Simulation summary

crystal, symmetry, theory, Fermi-level DOS including spin-orbit effects [per eV per atom]
ThNiSiH, P3m1, r2SCAN, 0.42
LaAu12, I4/mmm, r2SCAN, 0.31